[r²SCAN on HSE06 geometries] zinc oxide (ZnO), Ag–In defect pair (Ag(Zn)–In(Zn)), charge +1, spin 1/2, about C1 symmetry, nucleus: O with 3 Zn at 1.97 to 1.98 Å and 1 Ag at 2.19 Å, 2.19 Å from the atom with the most spin (remark: in a test radical the isotropic part was over 25% off the all-electron value): ¹⁷O isotropic hyperfine coupling constant = -46.9 MHz, A_dip(¹⁷O) (A∥ = A_iso + 2A_dip) = -27.8 MHz
[DD-PBE0 on HSE06 geometries] monoclinic ZrO2 in P21/c, Se substitutional on O, charge +3, spin 1/2, on the O site with 3 Zr at a mean 2.09 Å, about C1 symmetry, nucleus: O with 4 Zr at 2.12 to 2.31 Å, 2.94 Å from the atom with the most spin (remark: this charge is never the stable one): ¹⁷O isotropic hyperfine coupling constant = -6.27 MHz, A_dip(¹⁷O) (A∥ = A_iso + 2A_dip) = -3.96 MHz, ¹⁷O C_Q = -0.70 MHz, atomic spin population (Voronoi partitioning) = 0.027 electrons
[PBEsol on HSE06 geometries] hafnon (HfSiO4), Si–H defect pair (Si(Hf)–H(i)), charge 0, spin 1/2, about C1 symmetry, nucleus: O with 1 Si at 1.61 Å and 1 Hf at 2.05 Å, 2.47 Å from the atom with the most spin (remark: this charge is never the stable one): ¹⁷O isotropic hyperfine coupling constant = -24.0 MHz, A_dip(¹⁷O) (A∥ = A_iso + 2A_dip) = -6.30 MHz, ¹⁷O C_Q = -2.91 MHz, atomic spin population (Voronoi partitioning) = 0.046 electrons
[r²SCAN on HSE06 geometries] β-Ga2O3 in C2/m, Li–N defect pair (Li(Ga)–N(O)), charge 0, spin 1/2, on the O site with 3 Ga at a mean 1.91 Å and the Ga site with 6 O at a mean 2.00 Å, about C1 symmetry, nucleus: O with 1 N at 1.36 Å and 1 Ga at 1.96 Å, 1.36 Å from the atom with the most spin (remark: in a test radical the isotropic part was over 25% off the all-electron value): ¹⁷O isotropic hyperfine coupling constant = -40.0 MHz, A_dip(¹⁷O) (A∥ = A_iso + 2A_dip) = -40.2 MHz
[DD-PBE0 on HSE06 geometries] ordered Hf0.5Zr0.5O2 in Pc, F–Sc defect pair (F(O)–Sc(Hf)), polar orthorhombic phase, Hf and Zr in alternate (001) planes, charge +1, spin 1/2, on the O site with 2 Hf and 1 Zr at a mean 2.11 Å, about C1 symmetry, nucleus: O with 2 Zr at 2.16 to 2.27 Å and 1 Sc at 2.25 Å, with the most spin (remark: a lower, rearranged state exists): ¹⁷O isotropic hyperfine coupling constant = -42.5 MHz, A_dip(¹⁷O) (A∥ = A_iso + 2A_dip) = -118 MHz, ¹⁷O C_Q = -13.3 MHz, atomic spin population (Voronoi partitioning) = 0.784 electrons
[DD-PBE0 on HSE06 geometries] hafnium oxide (HfO2) in Pca21, Sc–Si defect pair (Sc(Hf)–Si(Hf)), charge 0, spin 1/2, about C1 symmetry, nucleus: O with 1 Si at 1.86 Å and 2 Hf at 2.09 to 2.21 Å, 2.28 Å from the atom with the most spin (remark: a lower, rearranged state exists; the electron may be partly the host's own): ¹⁷O isotropic hyperfine coupling constant = -37.1 MHz, A_dip(¹⁷O) (A∥ = A_iso + 2A_dip) = -31.6 MHz, ¹⁷O C_Q = -2.93 MHz, atomic spin population (Voronoi partitioning) = 0.185 electrons
[hybrid DFT (HSE06)] alpha-quartz SiO2 in P3221, Ga–Ge defect pair (Ga(Si)–Ge(Si)), charge 0, spin 1/2, about C1 symmetry, nucleus: O with 1 Si at 1.62 Å and 1 Ge at 1.71 Å, 2.8 Å from the atom with the most spin (remark: HSE06, which gave the structure, may spread the hole too far): ¹⁷O isotropic hyperfine coupling constant = 0.78 MHz, A_dip(¹⁷O) (A∥ = A_iso + 2A_dip) = -6.52 MHz, ¹⁷O C_Q = -7.05 MHz, asymmetry of the EFG tensor = 0.41, atomic spin population (Voronoi partitioning) = 0.033 electrons, spin-up minus spin-down p occupation in the atom's PAW sphere = 0.031 electrons
[r²SCAN on HSE06 geometries] rutile SnO2 in P42/mnm, Ga on Sn's site next to Zn on Sn's site, charge -2, spin 1/2, about Cs symmetry, nucleus: O with 1 Ga at 2.09 Å, 1 Sn at 2.14 Å and 1 Zn at 2.29 Å, with the most spin (remark: in a test radical the isotropic part was over 25% off the all-electron value): ¹⁷O isotropic hyperfine coupling constant = -103 MHz, A_dip(¹⁷O) (A∥ = A_iso + 2A_dip) = -127 MHz
[r²SCAN on HSE06 geometries] α-Al2O3 in R-3c, N on O's site next to Zn on Al's site, charge 0, spin 1, about C1 symmetry, nucleus: O with 4 Al at 1.85 to 2.03 Å, 2.7 Å from the atom with the most spin (remark: in a test radical the isotropic part was over 25% off the all-electron value): ¹⁷O isotropic hyperfine coupling constant = -6.82 MHz, A_dip(¹⁷O) (A∥ = A_iso + 2A_dip) = -4.13 MHz
[PBEsol on HSE06 geometries] antiferrodistortive TiSrO3, Re substitutional on Ti, charge +1, spin 1, about C1 symmetry, nucleus: O with 1 Re at 1.93 Å, 1 Ti at 2.04 Å and 2 Sr at 2.69 to 2.70 Å, 1.93 Å from the atom with the most spin (remark: some of the distortion may be the host's own): ¹⁷O isotropic hyperfine coupling constant = 0.46 MHz, A_dip(¹⁷O) (A∥ = A_iso + 2A_dip) = -4.90 MHz, ¹⁷O C_Q = -1.82 MHz, atomic spin population (Voronoi partitioning) = 0.067 electrons
[r²SCAN on HSE06 geometries] ZrSiO4 in I41/amd, vacancy of Zr, charge -1, spin 1/2, about C1 symmetry, nucleus: O with 1 Si at 1.61 Å and 2 Zr at 2.14 to 2.29 Å, 2.75 Å from the atom with the most spin (remark: this charge is never the stable one; the state is in doubt; in a test radical the isotropic part was over 25% off the all-electron value): ¹⁷O isotropic hyperfine coupling constant = -2.33 MHz, A_dip(¹⁷O) (A∥ = A_iso + 2A_dip) = -5.38 MHz
[hybrid DFT (HSE06)] indium gallium zinc oxide (InGaZnO4) in P2/m, N in an interstitial position, Ga and Zn ordered in rows, charge 0, spin 1/2, about Cs symmetry, nucleus: O with 2 Ga at 1.94 to 2.00 Å and 2 Zn at 1.96 Å, 2.59 Å from the atom with the most spin: ¹⁷O isotropic hyperfine coupling constant = 3.50 MHz, A_dip(¹⁷O) (A∥ = A_iso + 2A_dip) = -1.12 MHz, ¹⁷O C_Q = 1.63 MHz, asymmetry of the EFG tensor = 0.75, atomic spin population (Voronoi partitioning) = 0.002 electrons, spin-up minus spin-down p occupation in the atom's PAW sphere = 0.002 electrons